DFT results

r2SCAN run on GaAlBAs₃ (P3m1) finished: enthalpy of formation = -0.20 eV/atom
HSE06 run on MgAgP (P4/nmm) finished: enthalpy of formation = -0.33 eV/atom
r2SCAN run on LaAu₃Ge (lanthanum gold germanide) (Cm) (remark: doubtful: it includes the strain energy of another functional's geometry) finished: enthalpy of formation = -0.62 eV/atom
LDA run on MoNi2 (Fd-3m) finished: enthalpy of formation = -0.05 eV/atom
PBEsol run on CsNbOBrCl₃ (P1) finished: enthalpy of formation = -1.82 eV/atom
PET-OMAD-S (machine-learned potential) run on Hf-Pt-Pd-Zn compound HfPtPdZn (I4̄m2) finished: enthalpy of formation = -0.81 eV/atom
vdW-DF-cx run on Mn₅Si (manganese silicide) (Cmmm) (remark: doubtful: it includes the strain energy of another functional's geometry) finished: enthalpy of formation = -0.21 eV/atom
PET-OMat-S (machine-learned potential) run on Cs₄Au₂HCl (P2/m) finished: enthalpy of formation = -0.73 eV/atom
r2SCAN+D4 run on ZnAlBSe₄ (I4̄) (remark: doubtful: it includes the strain energy of another functional's geometry) finished: enthalpy of formation = -0.65 eV/atom
SCAN run on NaPSe₃ (C2/m) (remark: doubtful: it includes the strain energy of another functional's geometry) finished: enthalpy of formation = -0.50 eV/atom
PBEsol run on Mg₂Zn₂Se₃S (Pc) finished: enthalpy of formation = -0.98 eV/atom
HSE06 run on RbSnP (rubidium tin phosphide) (R3m) finished: enthalpy of formation = -0.35 eV/atom